DFT results

At the DFT-r2SCAN level, W on Si's site in 3C-SiC (F-43m) (net spin 0 μB at charge +2 and 1 μB at charge +1) (remark: from an extrapolated curve; such barriers missed their lab check, and real ones can be far lower) shows a classical capture barrier from the configuration-coordinate curves (electron capture at charge +2) of 0.33 eV.

According to DFT-PBEsol, an aluminum-for-zinc substitution in zinc telluride (ZnTe) (net charge +1 e) has an on-site force constant of Al (in any direction) of 8.1 eV/Å².

According to ωB97M-V//ωB97X-D3(BJ), the gas-phase protolysis Ti(N(CH3)2)4 + CH3CH(CH3)OH → Ti(CH3CH(CH3)O)(N(CH3)2)3 + HN(CH3)2 has a Eckart tunneling factor at the highest transition state (100 °C) of 1, a Eckart tunneling factor at the highest transition state (200 °C) of 1, a Eckart tunneling factor at the highest transition state (300 °C) of 1 and a Eckart tunneling factor at the highest transition state (400 °C) of 1.

At the DFT-PBEsol level, a 3-atom Zn cluster on θ-TaN(0001), with a full layer of NH in the places of the next N (lowest heaped or upright form) (remark: an idealized termination) shows a shortest Zn-Zn distance within the cluster of 2.70 Å, a shortest distance to a surface H atom of 2.56 Å, a net Bader charge on the cluster of 0.02 e, a net Hirshfeld spin moment on the cluster of 0.0 μB and an adhesion energy against the free cluster frozen in this shape (positive if bound) of 0.26 eV.

According to DD-PBE0 on HSE06 geometries, a fluorine-for-oxygen substitution adjacent to an yttrium-for-zirconium substitution in baddeleyite (zirconia) (charge +1, spin 1/2, on the O site with 3 Zr at a mean 2.09 Å, about C1 symmetry, nucleus: Zr with 7 O at 2.05 to 2.28 Å, 2.18 Å from the atom with the most spin) (remark: the isotropic part lacks core polarization) has an axial ⁹¹Zr hyperfine coupling b (A∥ = a + 2b) of 0.53 MHz.

At the ωB97M-V/SMD//B3LYP-D4 level, the second transition state in the aqueous oxidation of the Ge-Si bond of Ge(OH)-Si at a corner of a ten-atom cage cut from silicon and capped with H, as on a (111) face, with Si elsewhere (a cluster model of SiGe) by HO2⁻ (3 further explicit waters, etchant at 1 mol/L, multistep oxidation; at this point: Ge-O forms, Ge-Si breaks and O-O breaks) shows a Ge-Si Wiberg bond order (bond to the leaving group) of 0.34, an intrinsic atomic orbital charge on the central Ge of 0.15 e, an intrinsic atomic orbital charge on the leaving Si of 0.72 e and a Ge-O Wiberg bond order (forming bond) of 0.16.

At the RPBE//r2SCAN+rVV10 level, the reaction Al* + 3 F* + 2 iPrOH(g) → Al vacancy + AlF(OiPr)2(g) + 2 HF(g) at a top Al atom (originally bonded to 6 F) on α-AlF3(01-12) at its sixfold-coordinated site (1.92 nm² slab cell) (remark: r2SCAN+rVV10 missed its lab check on which materials etch) shows an overall reaction energy per atom removed of 4.45 eV.

According to r2SCAN+rVV10 with HSE06 band edges, a molybdenum interstitial defect in Ge4SeS3 (P-1, No. 2) (alloy with an ordered atomic arrangement) (remark: a lower state may be missing; a charge may not be stable; a further charge may be stable) has a highest stable charge of 4 e and a lowest stable charge of -4 e.

At the r2SCAN on r2SCAN+rVV10 geometries level, a C atom (bonded to 3 H and O) of intact adsorbed SiMe3(OMe) on unpassivated germanium (100) in the p(2×2) tilted-dimer structure (at a coverage of 0.78/nm²) shows a Bader charge of C (ground state) of 0.41 e, a Bader charge of C (with the core hole, counting its charge) of -0.65 e and an adsorbate's gain of Bader electrons with the core hole (which overstates the charge transfer) of 0.19.

At the LC-ωPBE-D3(BJ)/SMD//B3LYP-D4 level, the reaction in water with HF and In(NH2)2(NH3)(NHIn(NH2)2(NH3)) as reactants and InF(NH2)2(NH3) and In(NH2)3(NH3) as products (purely implicit solvation in pure water, undissociated molecules at 1 M) (remark: checked against only a few measurements; the continuum hydrates HF too weakly) shows a Gibbs energy of reaction at 25 °C of -74.6 kJ/mol.

According to LAK on r2SCAN geometries, an O atom (bonded to 2 Ga; to 3 Ga without the defect; 2.40 Å from the defect) at an O vacancy holding one H (charge -1; as H on metal; the missing O was bonded to 3 Ga; nearest metals Ga at 1.8 Å, Ga at 1.8 Å, Ga at 2.5 Å, Ga at 3.4 Å and Ga at 3.7 Å) in Ga-Zn-O in the amorphous phase (Ga:Zn at. ratio 5:1) (remark: such values missed their lab check; a learned potential made the glass; metals trap two of the electrons) has a quadrupole coupling C_Q of ¹⁷O of -5.25 MHz.

According to ωB97X-D3(BJ), gaseous NbF5(SMe2) (name: (dimethyl sulfide)pentafluoroniobium) has a zero-point energy of 2.456 eV.